First-principles data

crystal, system, method, remark, result
clean W(110) surface, "pentakis(dimethylamido)tantalum adsorbed on a full inhibitor layer of aniline (bound by aniline → C6H6N* + ½ H2; 2.7 per nm²), less one molecule per cell,, supercell area of 1.48 nm²", rev-vdW-DF2//r2SCAN+rVV10, not checked against measurements, "adsorption energy for molecular (undissociated) adsorption, negative if favourable -0.94 eV"
"TiN(111) surface with a full O monolayer at bulk-continuation N sites, one in three O present as O-H", "reaction O-H* + Hf(MeCp)2Me2 → O-Hf(MeCp)Me2* + MeCpH (Hf(MeCp)2Me2 = dimethylbis(methylcyclopentadienyl)hafnium), supercell area of 1.62 nm²", r2SCAN+rVV10, an unconfirmed saddle, lower bound on the imaginary frequency of the transition state 21 cm^-1